{"compound": "F on O's site in amorphous In-Zn oxide (In:Zn = 1:1)", "system": "at an O site originally bonded to Zn at 1.93 Å, In at 2.11 Å, In at 2.13 Å, In at 2.62 Å, Fermi level at the conduction band minimum, against ½F2 and ½O2", "method": "r2SCAN", "remark": "a learned potential made the glass; not checked against measurements; one site in one model", "defect formation energy, q = +1 [eV]": -1.31}
{"compound": "N₂ adsorbed on Rh(111) with an O precoverage of 9.9 nm⁻²", "system": "A = 1.01 nm²", "method": "optB88-vdW//rev-vdW-DF2", "remark": "the same calculation in rev-vdW-DF2 missed its lab check on clean surfaces; the search may have missed a lower arrangement of the layer; it binds differently on the clean surface", "adsorption energy penalty vs. the clean surface (positive = weaker binding) [eV]": 0.44}
{"compound": "polar orthorhombic (Pca21) Hf0.5Zr0.5O2 with Gd on 6.25% of the cation sites, Ti on 3.12% of the cation sites and compensating vacancies on 1.56% of the O sites", "system": "stress-free, one quasi-random Zr15Hf14Gd2TiO63 cell, uniform polarization reversal with oxygen crossing the cation planes, through Pbcm", "method": "PBEsol", "remark": "not checked against measurements", "polarization switching barrier [meV per formula unit]": 137.9, "reaction energy of polarization switching, E_final − E_initial, without dopant rearrangement [meV per formula unit]": 8.3, "½ΔP on switching, c-axis component [μC/cm2]": 67.3}
{"compound": "BiAuCa", "space_group": "P6₃mc", "system": "r2SCAN lattice parameters and atomic positions", "method": "r2SCAN + Boltzmann transport with a constant mean free path", "remark": "this method missed its lab check; without dispersion, so weakly bound layers or chains may lie too far apart; its Fermi surface is small, so slight doping could change this greatly; the mean Hall coefficient's sign depends on the scattering that is assumed; the bands' parts of the mean Hall coefficient nearly cancel, so unequal scattering could change even its sign; so anisotropic that a polycrystal's value can lie far from the mean", "weak-field ordinary Hall coefficient at 295 K with the magnetic field along the a axis [×10⁻¹⁰ m³/C]": 44.1, "295 K low-field ordinary Hall coefficient (B along c, electrons negative, holes positive) [×10⁻¹⁰ m³/C]": -58.6, "ordinary Hall coefficient R0 in the weak-field limit at 295 K, averaged over directions (negative for electron-like carriers) [×10⁻¹⁰ m³/C]": 9.88}